C₁₀H₂₂MgO₂ (C2/c) was studied in r²SCAN+rVV10, where its stiffness coefficient c46 equals -1.7 GPa.
Within r2SCAN, K2MoAs2O9 (P21/c) is found to have a stiffness coefficient c46 of -2.2 GPa.